First-principles data

Calculations on CrNb4 in I4/m, #87 (on the lattice of TaNb4) with PBEsol yield an average DOS within approximately ±0.2 eV of the Fermi level of 1.380 states/eV per atom.
Calculations on Rb2AuNiF6 in Fm-3m (on the lattice of Rb2AgNiF6) with TASK yield an average DOS within approximately ±0.2 eV of the Fermi level of 0.157 states/eV per atom, a spin polarization P close to the Fermi level of 99.98 % and a largest single-site spin moment (m_max) of 1.484 μ_B.
Calculations on Fe4Ni2CdGa in P-4m2, #115 with r²SCAN yield an average DOS within approximately ±0.2 eV of the Fermi level of 0.741 states/eV per atom, a spin polarization P close to the Fermi level of -52.75 % and a largest single-site spin moment (m_max) of 2.946 μ_B.
Calculations on Yb3InC in Pm-3m (-1% uniaxial strain along [111]) with PBEsol yield an average DOS within approximately ±0.2 eV of the Fermi level of 1.501 states/eV per atom, an E(ε) − E(0) of 0.451 meV/atom and a uniaxial stress (tension positive) of -0.550 GPa.
Calculations on Pb2In2S3Po2 in P-3m1, #164 (+2.4% biaxial strain in the (0001) plane) with rVV10 yield an average DOS within approximately ±0.2 eV of the Fermi level of 0.136 states/eV per atom.
With r²SCAN, we obtain for AgSnBi2Te4 in P2/m, #10 an average DOS within approximately ±0.2 eV of the Fermi level of 0.605 states/eV per atom.
Calculations on La2Mo2Al2C in C2/m with r²SCAN yield an average DOS within approximately ±0.2 eV of the Fermi level of 0.679 states/eV per atom.
Calculations on W5MoNi2 in P-4m2 with HSE06 yield an average DOS within approximately ±0.2 eV of the Fermi level of 0.758 states/eV per atom.
With r²SCAN, we obtain for CoPt2 in I4/mmm, #139 (+2% biaxial strain in the (001) plane, other dimensions held) an average DOS within approximately ±0.2 eV of the Fermi level of 0.689 states/eV per atom, an average band velocity magnitude at EF of 5.193 10⁵ m/s, a spin polarization P close to the Fermi level of -49.54 % and a largest single-site spin moment (m_max) of 2.234 μ_B.
Calculations on UV2 in P6/mmm, #191 with HISS yield an average DOS within approximately ±0.2 eV of the Fermi level of 0.801 states/eV per atom and an average band velocity magnitude at EF of 4.482 10⁵ m/s.
With PBEsol, we obtain for Cu2InSn in Amm2, #38 an average DOS within approximately ±0.2 eV of the Fermi level of 0.307 states/eV per atom, an average band velocity magnitude at EF of 11.43 10⁵ m/s, a Voigt–Reuss–Hill shear modulus of 34.84 GPa, a VRH-averaged elastic modulus E of 92.50 GPa, an E − E(Pmmn) of 21.26 meV/atom and a Hill-averaged Poisson ratio of 0.328.
Calculations on YZn2In in Cmcm (on the lattice of YZn2Al) with r²SCAN yield an average DOS within approximately ±0.2 eV of the Fermi level of 0.292 states/eV per atom.